When Mg2Zn3O5 (space group R3m) (+2.4% biaxial strain in the (0001) plane) is calculated with DFT (PBE), the calculated lowest direct bandgap is 1.167 eV. In experiments on Zn0.6Mg0.4O (alloy, wurtzite, P63mc), the optical gap is 4.35 eV (film, 298 K, direct-gap plot, excitonic edge, barrier layer, optical transmittance). When Ta2Mo2SeTe7 (space group Pm) is calculated with rVV10, the formation energy per atom is -0.3 eV atom⁻¹. When SnSiO4 (space group Pnc2, #30) is calculated with GW (G0W0@PBE), the calculated lowest direct bandgap is 4.574 eV. When CaMg2Sb2 (space group P-3m1) is calculated with MACE-MPA-0 (machine-learned potential), the formation energy per atom is -0.7 eV atom⁻¹.